DFT results

La2ZnHfO6 [Fm-3m] was studied in MACE-MPA-0+D3(BJ) (machine-learned potential), where its formation energy equals -3.12 eV/atom.

MnCoSb2As2 [Pm] (+3.6% shear strain between [010] and [001]) was studied in PBE, where its mean distance to the nearest neighbour equals 2.437 Å, its shortest distance from Co to its first shell of neighbours equals 2.356 Å and its longest distance from Co to its first shell of neighbours equals 2.592 Å.

rhombohedral HfSiC2 [R3m, #160] was studied in PET-OMat-S+D3(BJ) (machine-learned potential), where its formation energy equals -0.03 eV/atom.

trigonal CdBeSeTe [P3m1, #156] was studied in PBE, where its density equals 5.220 g/cm³, its mean distance to the nearest neighbour equals 2.485 Å, its lattice constant a equals 4.125 Å, its lattice constant c equals 7.080 Å and its mean distance from the Be site to its 4 nearest neighbours equals 2.451 Å.

Within PBEsol, cubic HfSc3N4 [Pm-3m, #221] is found to have a density of states within about 0.2 eV of the Fermi level of 0.144 states/eV per atom.

An ultrathin sheet of CdSnCl4 was studied in PBE, where its electron affinity equals 3.78 eV.

WMo3S8 [Imm2] (-2% uniaxial strain along [001]) was studied in GFN1-xTB (tight binding) (remark: doubtful: it relaxed to a cell whose proportions differ from the given one's by over 8%), where its volume equals 17.3 Å³/atom.

Within PBE, LaMn3In6 [P21/m] is found to have a lattice constant a of 7.826 Å, a lattice constant b of 4.513 Å, a lattice constant c of 12.73 Å and a β of the conventional cell of 90.70 °.

Within PBE, CdVO2Se [P4/mmm] (remark: doubtful: it includes the strain energy of another functional's geometry) is found to have a formation energy of -1.28 eV/atom.

trigonal Mg3Zn5O8 [P3m1, #156] (P3m1 ordering, 38% unlike pairs) was studied in PBEsol, where its formation energy equals -1.92 eV/atom.

Within SCAN, orthorhombic SnGeSi2O8 [Pmmm, #47] is found to have a theoretical smallest direct gap of 3.092 eV.

Within PET-OMAD-S (machine-learned potential), Cd3PAs [Cmme] is found to have a volume of 24.3 Å³/atom.

Within PBE, tetragonal PbBi [P4/mmm, #123] (-3% biaxial strain in (110), no Poisson relaxation) (remark: doubtful: the k-mesh, or the interpolation on it, may be too coarse) is found to have a mean distance to the nearest neighbour of 3.482 Å, a shortest distance from Pb to its first shell of neighbours of 3.482 Å and a longest distance from Pb to its first shell of neighbours of 3.541 Å.

A sheet of GaSe (+4% biaxial strain in its plane) was studied in r2SCAN (remark: without LO-TO splitting), where its highest zone-center phonon frequency equals 294 cm-1.

Within LDA, tetragonal W3MoO12 [I4mm, #107] (-2.4% uniaxial deformation along [110], cell otherwise fixed) is found to have a theoretical smallest direct gap of 0.166 eV.

tetragonal ThBiSe [P4/nmm, #129] (at the lattice parameters of ThSbSe) was studied in PBEsol, where its density of states within about 0.2 eV of the Fermi level equals 0.562 states/eV per atom.